Computed values

- a Si dangling bond (backed by two Si and one O) near the interface of Al2O3 on Si(001), 0.6 Å into the Si from interface 1, the upper (001) face of Si against Al2O3, total charge 0, reaction: Si-H + NH3 → Si-NH2 + H2: r2SCAN + transition-state theory with a kT/h prefactor (remark: one path at one site in one model; the bonds that change differ from those named; not checked against measurements) base-10 logarithm of the zero-point-corrected forward rate in s⁻¹ at 125 °C 0.9, base-10 logarithm of the zero-point-corrected forward rate in s⁻¹ at 400 °C 6.0
- Ge dangling bond backed by two Si and one Ge near the interface of SiO2 on relaxed Si0.75Ge0.25(001), 0.9 Å into the Si0.75Ge0.25 from interface 1, total charge 0, reaction: Ge-H → bare Ge + H in a nearby bond: HISS + transition-state theory with a kT/h prefactor (remark: one path at one site in one model; more than one step, with one saddle converged; the same calculation in HSE06 missed its lab check) base-10 logarithm of the zero-point-corrected forward rate in s⁻¹ at 125 °C -18.0, base-10 logarithm of the zero-point-corrected forward rate in s⁻¹ at 400 °C -5.1